| Formula | Space group | System | Method | Remark | Result |
|---|---|---|---|---|---|
| trigonal RbRhS2 | No. 164 | - | r²SCAN+D3(BJ)-ATM | without LO-TO splitting | ω_max(Γ) 330 1/cm |
| orthorhombic CsCu2S4V | No. 40 | - | HSE06 hybrid DFT | - | calculated electronic band gap 2.21 eV |
| Mn2Ge | P63/mmc | - | HISS | - | total magnetic moment per atom 2.96 μ_B/atom |
| TiCoSi | P-62m | +2.4% uniaxial strain along [11-20], other dimensions held | DFT (PBEsol) | without LO-TO splitting | ω_max(Γ) 437 1/cm |
| cubic GaHfRhRu | No. 216 | - | N12 | - | frequency of the lowest Γ-point optical mode (negative values denote imaginary frequencies) 168.5 1/cm |
| H | I4/mmm | - | HSE06+D3 | - | frequency of the lowest Γ-point optical mode (negative values denote imaginary frequencies) 204.9 1/cm |
| rock-salt hafnium mononitride | No. 225 | strained +5.4% in shear between [001] and [110] | DFT-LDA | - | average DOS within approximately ±0.2 eV of the Fermi level 0.281 states/eV per atom; mean magnitude of the group velocity on the Fermi surface 11.25 10⁵ m/s; strain energy 13.50 meV/atom; shearing stress (τ) 7.127 GPa |
| orthorhombic BaCdO4Sn | No. 26 | - | DFT (PBEsol) | - | static k value 13.4 |
| tetragonal AsCa2MgN | No. 123 | using the Ca2MgNSb cell parameters | DFT-LDA | - | frequency of the lowest Γ-point optical mode (negative values denote imaginary frequencies) 47.01 1/cm |
| orthorhombic MgN2Th | No. 59 | - | DFT (PBEsol) | - | m_e* 0.33 m_e |
| Cd2Hg2Se3S | C2 | - | MACE-MPA-0+D3(BJ) (machine-learned potential) | - | polycrystalline transverse sound velocity 1.287 km s⁻¹; θ_D from the mean sound velocity 142.1 K |
| In2Ga2As3Sb | R3m | - | r2SCAN meta-GGA | - | average DOS within approximately ±0.2 eV of the Fermi level 0.026 states/eV per atom |